First-principles data

compound	symmetry	system	functional	remark	result
nickel monosilicide	No. 62	freestanding (010) thin film (t = 1.84 nm), 11 atomic layers, with 3.5 N atoms/nm² adsorbed in an ordered layer on the top face, 300 K, current along [001]	r²SCAN	not checked against measurements	ballistic conductance per width (Fermi level shifted by -0.2 eV) 8.03 G₀/nm; ballistic conductance per width (Fermi level shifted by -0.1 eV) 7.64 G₀/nm; ballistic conductance per width (Fermi level shifted by +0.1 eV) 7.79 G₀/nm; ballistic conductance per width (Fermi level shifted by +0.2 eV) 8.21 G₀/nm
a-Hf2Si2O5N2	-	reaction Hf-N + H2O → Hf-OH + H-N of one molecule with one Hf-N bond, at one 2.08 Å bond picked as typical, with the attacked Hf bonded to 5 O and 2 N, and the leaving N to 1 Si and 2 Hf at angles of 106° and 122° to the bond, with the molecule beside it, before it reacts	r2SCAN+rVV10	a learned potential made the glass; other bonds change too	Bader charge of the attacked Hf 2.56 e; Bader charge of the leaving N -1.95 e; Bader charge of the molecule's O -1.32 e; Bader charge of the transferred H 0.62 e
a-Ta2O5 with an OH site density of 4.7 sites/nm²	-	reaction C4H12NSi* + H2O → C4H13NOSi + H* at a full inhibitor layer of bis(dimethylamino)dimethylsilane (bound by SiMe2(NMe2)2 + H* → SiC4H12N* + C2H7N; 3.1 per nm²), 1.27 nm² cell	HSE06-D3(BJ)//r2SCAN+rVV10	r2SCAN+rVV10 missed its lab check on layers' densities and losses; one patch of a glass that a learned potential made; the slab has a lower form	reaction energy (from the separated reactants to the adsorbed products) -0.37 eV; reaction energy (from the separated reactants to the separated products) 0.76 eV; desorption energy of the gaseous product 1.12 eV
HfZrO4	Pc	interstitial Li, an ordered alloy, in the lowest form on its migration path	r²SCAN	a rival form or path lies close; not checked against measurements	lowest principal value of the elastic dipole (positive if it expands the crystal) (charge +1, Fermi level at the valence band top) 3.0 eV; middle principal value of the elastic dipole (positive if it expands the crystal) (charge +1, Fermi level at the valence band top) 4.4 eV; highest principal value of the elastic dipole (positive if it expands the crystal) (charge +1, Fermi level at the valence band top) 11.5 eV
amorphous In-Ga-Zn-O (In:Ga:Zn = 1:1:4)	-	O atom (neighbours Ga at 1.81 Å (which has 4 O), Ga at 1.87 Å (4 O), Zn at 1.99 Å (4 O); 3.89 Å from the defect) at interstitial H (charge -1; as H on metal; nearest metals Zn at 1.6 Å, Zn at 1.7 Å, Zn at 2.9 Å, Ga at 3.2 Å and In at 3.5 Å)	LAK on r2SCAN geometries	such values missed their lab check; a learned potential made the glass; usually not the lowest form at this charge; includes a lasting rearrangement of the glass; the sign means little, as η is near 1	quadrupole coupling C_Q of ¹⁷O -4.42 MHz; field-gradient asymmetry η 0.89
restructured a-SiO2 with OH groups after adsorption of 1.4 HF molecules per nm²	-	reaction HF(g) → HF(surface, split or whole), 1.45 nm² cell	(RPA+rSE)@PBEsol//r2SCAN+rVV10	not checked against measurements; a rebuilt layer, which a real surface needn't reach; one patch of a glass that a learned potential made	mean reaction energy (from zero up to this coverage) -1.02 eV
near-interface oxygen vacancy at Al2O3/4H-SiC(0001)	-	4.8 Å into the amorphous Al2O3 from interface 1, the Si face, (0001), of 4H-SiC against Al2O3, at a site bonded to 4 Al, Fermi level at the VBM of 4H-SiC, against O2 molecules	HISS	one site in one model; not checked against measurements	formation energy (charge +1) 5.33 eV; formation energy (charge 0) 7.15 eV
bare Si(001)-2×1	-	band of the antisymmetric Si-H stretch of SiH2 bonded to two Si (one mode per cell) at the reacting site after the step SiH2(g) → SiH2* (at the two atoms of one dimer (bare Si and bare Si)), 2.4 nm² cell	r2SCAN+rVV10	the product may have lower forms	harmonic wavenumber 2226 cm-1; anharmonic wavenumber (Morse estimate) 2147 cm-1; harmonic wavenumber with D in place of H 1611 cm-1
Al(100) + 9.4 F/nm² (adsorbed on the bare surface)	-	removal of one surface atom as AlF3(g), 1.27 nm² cell	rev-vdW-DF2//r2SCAN+rVV10	not checked against measurements; a rebuilt layer, which a real surface needn't reach; an upper bound	removal energy (at the easiest site found, with any ligands taken from the surface) 1.99 eV
appearance of I⁺ from gaseous SiBrI2 under electron impact (co-products: SiBrI + 2 e⁻)	-	-	ωB97M-V//ωB97X-D3(BJ)	not checked against measurements	thermochemical threshold energy at 0 K 11.64 eV
NiCl2(10-14)	-	reaction Ni* + Cl* + Hhfac(g) → Ni(hfac)* + HCl(g) at a top Ni atom (originally bonded to 5 Cl), 1.44 nm² cell	rev-vdW-DF2//r2SCAN+rVV10	not checked against measurements	reaction energy of the ligand's uptake 0.50 eV
gallium nitride	No. 216	H interstitial at the (111) ISF, charge +1	PBEsol on r2SCAN geometries	not checked against measurements	segregation energy (on the lowest site in the fault, negative if bound, from the side of the polar fault on which the guest's energy is lower) 0.015 eV; segregation energy (on the lowest site near the fault, negative if bound, from the side of the polar fault on which the guest's energy is lower) -0.052 eV